First-principles data

## tetragonal HfCuGa₂ (P4/mmm, tetragonal), keeping the TaCuGa₂ lattice
DFT (PBEsol) results
basal-plane ρλ: 16.35 10⁻¹⁶ Ω m²
ρλ figure of merit for c-axis transport: 10.25 10⁻¹⁶ Ω m²

## hexagonal YNiAs (P6̄m2, hexagonal)
r2SCAN meta-GGA results
basal-plane ρλ: 16.73 10⁻¹⁶ Ω m²
ρλ figure of merit for c-axis transport: 15.95 10⁻¹⁶ Ω m²

## CaYRu2Si2 (P4mm)
DFT (PBEsol) results
basal-plane ρλ: 17.26 10⁻¹⁶ Ω m²
ρλ figure of merit for c-axis transport: 27.48 10⁻¹⁶ Ω m²
Poisson's ratio from the Hill-averaged bulk and shear moduli: 0.253
polycrystalline longitudinal elastic wave velocity vl: 5.456 km s⁻¹
polycrystalline transverse sound velocity: 3.139 km s⁻¹
θD from elastic constants: 388.2 K

## Sc2SbSe (R-3m)
SOGGA results
basal-plane ρλ: 14.78 10⁻¹⁶ Ω m²
ρλ figure of merit for c-axis transport: 21.12 10⁻¹⁶ Ω m²

## V2Mo (I4/mmm)
r2SCAN meta-GGA results
basal-plane ρλ: 4.760 10⁻¹⁶ Ω m²
ρλ figure of merit for c-axis transport: 6.162 10⁻¹⁶ Ω m²

## tetragonal RuNi (P4/nmm, tetragonal)
r2SCAN meta-GGA results
basal-plane ρλ: 3.975 10⁻¹⁶ Ω m²
ρλ figure of merit for c-axis transport: 6.268 10⁻¹⁶ Ω m²

## tetragonal ZrPt₂Ag (I4/mmm, tetragonal)
r2SCAN meta-GGA results
basal-plane ρλ: 18.49 10⁻¹⁶ Ω m²
ρλ figure of merit for c-axis transport: 10.74 10⁻¹⁶ Ω m²

## Mo, (111) plane strained biaxially by +1.6%
OFR2 results
basal-plane ρλ: 6.167 10⁻¹⁶ Ω m²
ρλ figure of merit for c-axis transport: 6.191 10⁻¹⁶ Ω m²
average in-plane normal stress (+ tensile, − compressive): 6.725 GPa

## BaY (P-6m2)
BLYP results
basal-plane ρλ: 16.80 10⁻¹⁶ Ω m²
ρλ figure of merit for c-axis transport: 15.90 10⁻¹⁶ Ω m²

## ScPt2Zn (I4/mmm)
r2SCAN meta-GGA results
basal-plane ρλ: 31.11 10⁻¹⁶ Ω m²
ρλ figure of merit for c-axis transport: 6.371 10⁻¹⁶ Ω m²

## tetragonal TaAu₃Al₂ (P4/mmm, tetragonal)
DFT (PBEsol) results
basal-plane ρλ: 10.37 10⁻¹⁶ Ω m²
ρλ figure of merit for c-axis transport: 14.05 10⁻¹⁶ Ω m²
Poisson's ratio from the Hill-averaged bulk and shear moduli: 0.408
polycrystalline longitudinal elastic wave velocity vl: 3.832 km s⁻¹
polycrystalline transverse sound velocity: 1.509 km s⁻¹
θD from elastic constants: 201.2 K

## trigonal WTaN₂ (P3m1, trigonal)
r2SCAN meta-GGA results
basal-plane ρλ: 9.200 10⁻¹⁶ Ω m²
ρλ figure of merit for c-axis transport: 13.87 10⁻¹⁶ Ω m²

## rhombohedral VPdS₂ (R3̄m, rhombohedral)
r2SCAN meta-GGA results
basal-plane ρλ: 19.47 10⁻¹⁶ Ω m²
ρλ figure of merit for c-axis transport: 93.30 10⁻¹⁶ Ω m²

## hexagonal Mo₂SnC (P6̄m2, hexagonal), keeping the Mo₂GaC lattice
r2SCAN meta-GGA results
basal-plane ρλ: 6.332 10⁻¹⁶ Ω m²
ρλ figure of merit for c-axis transport: 10.26 10⁻¹⁶ Ω m²

## CaTiIr2Ge (I-4m2)
DFT (PBEsol) results
basal-plane ρλ: 14.53 10⁻¹⁶ Ω m²
ρλ figure of merit for c-axis transport: 14.63 10⁻¹⁶ Ω m²
Poisson's ratio from the Hill-averaged bulk and shear moduli: 0.389
polycrystalline longitudinal elastic wave velocity vl: 4.355 km s⁻¹
polycrystalline transverse sound velocity: 1.854 km s⁻¹
θD from elastic constants: 237.3 K

## rhombohedral V₂WNb₂ (R3̄m, rhombohedral)
DFT (PBEsol) results
basal-plane ρλ: 5.887 10⁻¹⁶ Ω m²
ρλ figure of merit for c-axis transport: 5.774 10⁻¹⁶ Ω m²
Poisson's ratio from the Hill-averaged bulk and shear moduli: 0.408
polycrystalline longitudinal elastic wave velocity vl: 5.088 km s⁻¹
polycrystalline transverse sound velocity: 2.002 km s⁻¹
θD from elastic constants: 272.2 K

## tetragonal Y₃HfCu₂ (P4/mmm, tetragonal)
DFT (PBEsol) results
basal-plane ρλ: 11.42 10⁻¹⁶ Ω m²
ρλ figure of merit for c-axis transport: 25.10 10⁻¹⁶ Ω m²
Poisson's ratio from the Hill-averaged bulk and shear moduli: 0.267
polycrystalline longitudinal elastic wave velocity vl: 4.225 km s⁻¹
polycrystalline transverse sound velocity: 2.381 km s⁻¹
θD from elastic constants: 282.1 K

## cubic TaNiSi (F4̄3m, cubic), (001) plane strained biaxially by -1%
DFT (PBEsol) results
basal-plane ρλ: 9.048 10⁻¹⁶ Ω m²
ρλ figure of merit for c-axis transport: 9.585 10⁻¹⁶ Ω m²
strain-induced change in total energy: 2.812 meV/atom
average in-plane normal stress (+ tensile, − compressive): -3.113 GPa

## trigonal Y₂ZrRh₃ (P3̄m1, trigonal)
DFT (PBEsol) results
basal-plane ρλ: 12.06 10⁻¹⁶ Ω m²
ρλ figure of merit for c-axis transport: 13.01 10⁻¹⁶ Ω m²
Poisson's ratio from the Hill-averaged bulk and shear moduli: 0.378
polycrystalline longitudinal elastic wave velocity vl: 4.595 km s⁻¹
polycrystalline transverse sound velocity: 2.038 km s⁻¹
θD from elastic constants: 258.2 K

## hexagonal HfTi₂ (P6̄m2, hexagonal)
r2SCAN meta-GGA results
basal-plane ρλ: 15.03 10⁻¹⁶ Ω m²
ρλ figure of merit for c-axis transport: 14.71 10⁻¹⁶ Ω m²

## tetragonal WNi₂Ag (P4/mmm, tetragonal)
r2SCAN+rVV10 results
basal-plane ρλ: 8.241 10⁻¹⁶ Ω m²
ρλ figure of merit for c-axis transport: 10.50 10⁻¹⁶ Ω m²

## MgScHf (P4/nmm)
DFT (PBEsol) results
basal-plane ρλ: 13.14 10⁻¹⁶ Ω m²
ρλ figure of merit for c-axis transport: 50.81 10⁻¹⁶ Ω m²
Poisson's ratio from the Hill-averaged bulk and shear moduli: 0.243
polycrystalline longitudinal elastic wave velocity vl: 4.300 km s⁻¹
polycrystalline transverse sound velocity: 2.505 km s⁻¹
θD from elastic constants: 294.3 K

## TaSn (I4/mmm), on the lattice of VSn
DFT (PBEsol) results
basal-plane ρλ: 7.828 10⁻¹⁶ Ω m²
ρλ figure of merit for c-axis transport: 21.29 10⁻¹⁶ Ω m²

## tetragonal Ru₂Ni (I4/mmm, tetragonal), keeping the Ru₂Pt lattice
r2SCAN meta-GGA results
basal-plane ρλ: 4.724 10⁻¹⁶ Ω m²
ρλ figure of merit for c-axis transport: 8.746 10⁻¹⁶ Ω m²